Computed values

Calculations on Mo–O bond cleavage in MoO₂(OH)-OMoO₂OH (a cluster model of MoO₃) by NH₃ in aqueous solution (pathway with the entering group first bound to the metal, at 1 M etchant with 3 more explicit waters) with PBE0-D3(BJ)/SMD//B3LYP-D4 (remark: this method missed its lab check; the change with temperature is unreliable; B3LYP-D4 and ωB97M-V disagree, so the saddle may be misplaced; the metal has fewer neighbors than in many solids, so may react far more easily than its film; the metal may hold too few waters; ωB97M-V's barriers on metals are below measured ones; forms with a further bridge, which can be much lower, were left out) yield a base-10 logarithm of the per-bond Eyring rate in s⁻¹ at 80 °C and an etchant concentration of 1 mol L⁻¹ of -0.4.
Calculations on the aqueous cleavage of the Hf-O bond of Hf(OH)3-OZr(OH)3 (a cluster model of doped or mixed HfO2) by F⁻ (pathway with the entering group first bound to the metal, at 1 M etchant with 3 more explicit waters) with ωB97M-V/C-PCM//B3LYP-D4 (remark: this method missed its lab check; the change with temperature is unreliable; the metal has fewer neighbors than in many solids, so may react far more easily than its film; the metal may hold too few waters; ωB97M-V's barriers on metals are below measured ones; forms with a further bridge, which can be much lower, were left out) yield a base-10 logarithm of the per-bond Eyring rate in s⁻¹ at 80 °C and an etchant concentration of 1 mol L⁻¹ of 3.4.
With PBE0-D3(BJ)/SMD//B3LYP-D4, we obtain for the aqueous cleavage of the Si-O bond of Si(CH3)2(OH)-OSiH3 (a cluster model of a low-k organosilicate) by HF with HCl (3 further explicit waters, etchant at 1 mol/L, its parts already together, associative path) (remark: this method missed its lab check; the change with temperature is unreliable) a log10 of the reaction rate per bond in 1/s from the Eyring equation at 80 °C with the preassociated etchant complex at 1 M of 1.0.
Calculations on the oxidation of Si(OH)₃-H at the Si-H bond by aqueous H₂O₂ in the presence of HCl (3 extra waters included explicitly, relative to the preassociated etchant at 1 M, multistep oxidation path) with LC-ωPBE-D3(BJ)/SMD//B3LYP-D4 (remark: this method missed its lab check; the change with temperature is unreliable) yield a log10 of the reaction rate per bond in 1/s from the Eyring equation at 80 °C with the preassociated etchant complex at 1 M of -7.4.
With DLPNO-CCSD(T)/CBS//B3LYP-D4 plus ωB97M-V/SMD solvation, we obtain for the aqueous cleavage of the B-O bond of [B(OH)F2-OSiH3]⁻ (a cluster model of borosilicate glass) by HF with H3O⁺ (3 further explicit H2O molecules, [etchant] 1 M, preassociated, dissociative path) (remark: this method missed its lab check; the change with temperature is unreliable) a log10 of the reaction rate per bond in 1/s from the Eyring equation at 80 °C with the preassociated etchant complex at 1 M of 5.3.
Calculations on the aqueous oxidation of the Ge-Si bond of GeH3-SiH3 (a cluster model of SiGe) by H2SO5 (3 further explicit waters, etchant at 1 mol/L, its parts already together, one-step oxidation) with r2SCAN-D4/SMD//B3LYP-D4 (remark: this method missed its lab check; the change with temperature is unreliable; another saddle is lower in this method; ωB97M-V's barriers for Ge and SiGe are far above those from measured etch rates) yield a log10 of the reaction rate per bond in 1/s from the Eyring equation at 80 °C with the preassociated etchant complex at 1 M of -1.5 and a log10 of the reaction rate per bond in 1/s from the Eyring equation at 130 °C with the preassociated etchant complex at 1 M of -0.8.
With ωB97M-V/C-PCM//B3LYP-D4, we obtain for H₂PO₄⁻-mediated Hf–O bond scission in the HfO₂ model cluster Hf(OH)₃-OHf(OH)₃ in water (pathway with the entering group first bound to the metal, at 1 M etchant with 3 more explicit waters) (remark: this method missed its lab check; the change with temperature is unreliable; the metal has fewer neighbors than in many solids, so may react far more easily than its film; the metal may hold too few waters; ωB97M-V's barriers on metals are below measured ones; forms with a further bridge, which can be much lower, were left out) a base-10 logarithm of the per-bond Eyring rate in s⁻¹ at 80 °C and an etchant concentration of 1 mol L⁻¹ of 4.2 and a base-10 logarithm of the per-bond Eyring rate in s⁻¹ at 160 °C and an etchant concentration of 1 mol L⁻¹ of 6.0.
With ωB97M-V/C-PCM//B3LYP-D4, we obtain for the aqueous oxidation of the Si-Ge bond of SiH3-GeH3 (a cluster model of SiGe) by H2O2 with F⁻ (3 further explicit waters, etchant at 1 mol/L, its parts already together, multistep oxidation) (remark: this method missed its lab check; the change with temperature is unreliable; ωB97M-V's barriers for Ge and SiGe are far above those from measured etch rates) a log10 of the reaction rate per bond in 1/s from the Eyring equation at 80 °C with the preassociated etchant complex at 1 M of -2.5.